Calculated properties

compound; case; theory; remark; result
wurtzite-phase ZnO (0001) layer between two grounded N-terminated NbN (111) contacts; 8 cation planes thick, rock-salt NbN strained to fit the film, abrupt single-domain model, at the interface that the polarization points away from; r²SCAN+rVV10; "not checked against measurements; an electrode reconstructed"; "distance between the film's outermost cation plane and the first electrode plane 2.60 Å; buckling of the interfacial electrode plane 0.00 Å; net Bader charge on the half of the electrode adjacent to the interface 2.16 e/nm²; avg. Bader charge, outermost film O -1.26 e; maximum height of the film's O atoms above its outermost cation plane 0.65 Å"
a shorted capacitor of wurtzite Zn0.67Mg0.33O (0001) between Nb-ended NbN(111) electrodes; 8 cation planes thick, ordered alloy with zigzag chains of the rarer cation, rock-salt NbN strained to fit the film, single domain, at the interface that the polarization points toward; r²SCAN+rVV10; "not checked against measurements; an interface reacted; the film reconstructed here"; "distance between the film's outermost cation plane and the first electrode plane 2.38 Å; buckling of the interfacial electrode plane 0.36 Å; net Bader charge on the half of the electrode adjacent to the interface 6.99 e/nm²; avg. Bader charge, outermost film O -1.41 e; maximum height of the film's O atoms above its outermost cation plane 1.47 Å"
short-circuited SrRuO3/PbTiO3/SrRuO3 (001) capacitor with a tetragonal P4mm film and SrO-terminated electrodes; 17 cation planes thick, ending in TiO2, cubic perovskite SrRuO3 strained to fit the film, abrupt single-domain model, with Hf in place of all the outermost cations at its top interface, polarized away from the top interface, at the interface that the polarization points away from; r²SCAN+rVV10; not checked against measurements; "distance between the film's outermost cation plane and the first electrode plane 2.30 Å; buckling of the interfacial electrode plane 0.25 Å; net Bader charge on the half of the electrode adjacent to the interface 2.64 e/nm²; avg. Bader charge, outermost film O -1.34 e; maximum height of the film's O atoms above its outermost cation plane 0.45 Å"
W/o-Hf0.5Zr0.5O2/W stack in short circuit ((001)-oriented Pca2_1 film, (110)-oriented metal); 8 cation planes thick, ordered alloy, bcc W strained to fit the film, abrupt single-domain model, polarization counted from cubic fluorite, with 1/6 O added for each outermost cation at its top interface, polarized toward the top interface, at the interface that the polarization points toward; r²SCAN+rVV10; not checked against measurements; "distance between the film's outermost cation plane and the first electrode plane 2.60 Å; buckling of the interfacial electrode plane 0.38 Å; net Bader charge on the half of the electrode adjacent to the interface 1.10 e/nm²; avg. Bader charge, outermost film O -1.26 e; maximum height of the film's O atoms above its outermost cation plane 1.17 Å"
short-circuited Re(0001)/wurtzite AlN(0001)/Re(0001) capacitor; 8 cation planes thick, hcp Re strained to fit the film, abrupt single-domain model, at the interface that the polarization points toward; r²SCAN+rVV10; not checked against measurements; "distance between the film's outermost cation plane and the first electrode plane 2.55 Å; buckling of the interfacial electrode plane 0.02 Å; net Bader charge on the half of the electrode adjacent to the interface -5.57 e/nm²; avg. Bader charge, outermost film N -2.38 e; maximum height of the film's N atoms above its outermost cation plane -0.63 Å"
a shorted capacitor of wurtzite GaN (0001) between Re(0001) electrodes; 8 cation planes thick, hcp Re strained to fit the film, abrupt single-domain model, at the interface that the polarization points away from; r²SCAN+rVV10; not checked against measurements; "distance between the film's outermost cation plane and the first electrode plane 2.68 Å; buckling of the interfacial electrode plane 0.19 Å; net Bader charge on the half of the electrode adjacent to the interface 3.99 e/nm²; avg. Bader charge, outermost film N -1.54 e; maximum height of the film's N atoms above its outermost cation plane 0.84 Å"
short-circuited SrRuO3/BaTiO3/SrRuO3 (001) capacitor with a tetragonal P4mm film and RuO2-terminated electrodes; 21 cation planes thick, ending in BaO, cubic perovskite SrRuO3 strained to fit the film, abrupt single-domain model, at the interface that the polarization points toward; r²SCAN+rVV10; not checked against measurements; "distance between the film's outermost cation plane and the first electrode plane 1.97 Å; buckling of the interfacial electrode plane 0.03 Å; net Bader charge on the half of the electrode adjacent to the interface -1.89 e/nm²; avg. Bader charge, outermost film O -1.19 e; maximum height of the film's O atoms above its outermost cation plane -0.11 Å"
short-circuited SrVO3/PbTiO3/SrVO3 (001) capacitor with a tetragonal P4mm film and SrO-terminated electrodes; 17 cation planes thick, ending in TiO2, cubic perovskite SrVO3 strained to fit the film, abrupt single-domain model, at the interface that the polarization points toward; r²SCAN+rVV10; not checked against measurements; "distance between the film's outermost cation plane and the first electrode plane 1.91 Å; buckling of the interfacial electrode plane 0.14 Å; net Bader charge on the half of the electrode adjacent to the interface 0.53 e/nm²; avg. Bader charge, outermost film O -1.30 e; maximum height of the film's O atoms above its outermost cation plane -0.12 Å"
wurtzite-phase AlN (0001) layer between two grounded Co-terminated CoAl (001) contacts; 8 cation planes thick, CsCl-type CoAl strained to fit the film, abrupt single-domain model, at the interface that the polarization points away from; r²SCAN+rVV10; not checked against measurements; "distance between the film's outermost cation plane and the first electrode plane 2.32 Å; buckling of the interfacial electrode plane 0.22 Å; net Bader charge on the half of the electrode adjacent to the interface 3.13 e/nm²; avg. Bader charge, outermost film N -2.09 e; maximum height of the film's N atoms above its outermost cation plane 0.65 Å"
wurtzite Al0.67Sc0.33N(0001) capacitor with short-circuited Pt(001) electrodes; 8 cation planes thick, ordered alloy with zigzag chains of the rarer cation, fcc Pt strained to fit the film, abrupt single-domain model, at the interface that the polarization points away from; r²SCAN+rVV10; "not checked against measurements; the electrode is strained by up to 5.8%"; "distance between the film's outermost cation plane and the first electrode plane 2.47 Å; buckling of the interfacial electrode plane 0.57 Å; net Bader charge on the half of the electrode adjacent to the interface 0.50 e/nm²; avg. Bader charge, outermost film N -1.81 e; maximum height of the film's N atoms above its outermost cation plane 0.63 Å"
wurtzite Al0.67Sc0.33N(0001) capacitor with short-circuited Ta(110) electrodes; 8 cation planes thick, ordered alloy with zigzag chains of the rarer cation, bcc Ta strained to fit the film, single domain, at the interface that the polarization points toward; r²SCAN+rVV10; "not checked against measurements; the electrode is strained by up to 5.2%; an interface reacted"; "distance between the film's outermost cation plane and the first electrode plane 2.44 Å; buckling of the interfacial electrode plane 0.53 Å; net Bader charge on the half of the electrode adjacent to the interface -0.67 e/nm²; avg. Bader charge, outermost film N -2.22 e; maximum height of the film's N atoms above its outermost cation plane -0.42 Å"
t-BaTiO3(001) (space group P4mm) between Co-terminated CoAl(001) electrodes in short circuit; 16 cation planes thick, ending in TiO2 below and BaO above, CsCl-type CoAl strained to fit the film, abrupt single-domain model, polarized away from the top interface, at the interface that the polarization points toward; r²SCAN+rVV10; not checked against measurements; "distance between the film's outermost cation plane and the first electrode plane 1.78 Å; buckling of the interfacial electrode plane 0.00 Å; net Bader charge on the half of the electrode adjacent to the interface 1.05 e/nm²; avg. Bader charge, outermost film O -1.22 e; maximum height of the film's O atoms above its outermost cation plane -0.10 Å"